DFT results

[PBEsol] orthorhombic AlPd2 (#62), (100) facet, 10.8 Å film: density of states N(E) averaged over approximately E_F ± 0.2 eV = 0.406 states/eV per atom
[LDA] Ba3Ag4Sn2 (C2/m): density of states N(E) averaged over approximately E_F ± 0.2 eV = 0.697 states/eV per atom
[HSE06] TiWN2 (P3m1): density of states N(E) averaged over approximately E_F ± 0.2 eV = 0.447 states/eV per atom
[mBEEF] monoclinic S3TaTeW (#8), free-standing 2D crystal, 1 layer: density of states N(E) averaged over approximately E_F ± 0.2 eV = 0.520 states/eV per atom
[LDA] triclinic FMnS5 (#1), free-standing 2D crystal, 1 layer: density of states N(E) averaged over approximately E_F ± 0.2 eV = 0.299 states/eV per atom, spin polarization around the Fermi energy = 21.66 %, maximum spin magnetic moment on a single atom = 4.002 Bohr magnetons
[AM05] CaPtAl (P4/nmm), (100) surface, 10.5 Å film: density of states N(E) averaged over approximately E_F ± 0.2 eV = 0.574 states/eV per atom
[PBEsol] tetragonal CoNiTa (#107), (100) facet, 4.7 Å film (remark: doubtful): density of states N(E) averaged over approximately E_F ± 0.2 eV = 1.091 states/eV per atom
[HSE06] orthorhombic InPd2RhSn2Y3 (#38): density of states N(E) averaged over approximately E_F ± 0.2 eV = 0.376 states/eV per atom
[PBEsol] As2BaIrRu, film with its surfaces parallel to the (100) planes, about 8 Å thick, with Rh for the outermost Ru: density of states N(E) averaged over approximately E_F ± 0.2 eV = 0.551 states/eV per atom
[r²SCAN] tetragonal Co2Ni4Zr (#139): density of states N(E) averaged over approximately E_F ± 0.2 eV = 0.859 states/eV per atom, spin polarization around the Fermi energy = -54.86 %, maximum spin magnetic moment on a single atom = 1.866 Bohr magnetons
[SG4] hexagonal AuBaSn (#187), (11-20) facet, 4.9 Å film (remark: doubtful): density of states N(E) averaged over approximately E_F ± 0.2 eV = 0.489 states/eV per atom
[LDA] rhombohedral CN3Ti2V2 (#166): density of states N(E) averaged over approximately E_F ± 0.2 eV = 0.558 states/eV per atom